DFT-PBE gives CuIn2O4 (No. 227) (remark: without LO-TO splitting) a highest optical phonon frequency at Γ of 510 cm⁻¹.
DFT-r2SCAN predicts that 6H-GeC (P63mc starting geometry (form 1)) has a polycrystalline longitudinal elastic wave velocity vl of 8.305 km s⁻¹, a vt (polycrystal) of 5.253 km s⁻¹ and a ΘD (elastic) of 753.5 K.
DFT-PBEsol gives HfCoIr2Si4 (Pm) a first-shell ⟨d⟩ at the Ir site of 2.682 Å.
DFT-r2SCAN predicts that MoIrGe2 (P21) (-2.4% biaxial strain in the (001) plane, other dimensions held) has a density of states within about 0.2 eV of the Fermi energy of 0.561 states/eV per atom.
PBE+D3(BJ) predicts that Al4Te3 (No. 166) has a density of 4.947 g/cm3, a mean distance to the closest neighbouring atom of 2.846 Å, an a-axis lattice constant of 3.985 Å, a unit-cell parameter c of 35.95 Å and a first-shell ⟨d⟩ at the Al site of 2.841 Å.
DFT-PBE gives GaAl2As2P (No. 8) an a-axis lattice constant of 13.27 Å, a unit cell dimension b of 4.002 Å, a unit-cell parameter c of 5.654 Å, a density of 3.724 g/cm3, a mean distance to the closest neighbouring atom of 2.420 Å and a lattice parameter β (conventional cell) of 115.2 °.
DFT-PBEsol predicts that Li2CdSiTe4 (No. 82) (remark: doubtful: it includes the strain energy of another functional's geometry) has an E_f of -0.47 eV atom⁻¹.
DFT-PBE gives InGa3Al2N6 (No. 8) a d_min(In–first shell) of 2.103 Å and a longest In bond length in the first coordination shell of 2.155 Å.
DFT-PBEsol predicts that CsMgCl3 (R-3m) has a density of 3.266 g/cm3, a mean distance to the closest neighbouring atom of 2.710 Å, an a-axis lattice constant of 7.188 Å, a unit-cell parameter c of 26.95 Å and an average distance from the Mg site to its 6 nearest neighbors of 2.495 Å. When CsMgCl3 (hexagonal, CsNiCl3 type, P63/mmc) is measured, the density is 3.07 g/cm³ (single crystal, directly measured density).
MACE-MPA-0 (machine-learned potential) predicts that KGdSn2O6 (No. 123) has a second-order elastic constant C44 of 75.00 GPa.
SevenNet-0 (machine-learned potential) predicts that Zr3CN2 (No. 164) (+2% equibiaxial strain in (0001)) has an E(ε) − E(0) of 11.62 meV atom⁻¹ and an average in-plane stress (σxx + σyy)/2 (tensile > 0) of 7.231 GPa.
r2SCAN+rVV10 predicts that AlP2N3 (No. 42) (remark: doubtful) has an E_f of 0.23 eV atom⁻¹.
revPBE predicts that RhPt2 (No. 164) has a density of states within about 0.2 eV of the Fermi energy of 1.920 states/eV per atom and a Fermi velocity averaged over the Fermi surface of 3.530 10⁵ m/s.
DFT-PBEsol gives Ge2SeTe (No. 166) a cell volume per atom of 23.6 Å^3/atom.
PW91 gives HgIn2As2Br2 (No. 5) (sheared by +3.38% between the [001] and [010] axes) a computed VBM–CBM gap of 0.98 eV.
PBE+D3(BJ) gives epsilon-InSe a cell volume per atom of 29.3 Å^3/atom.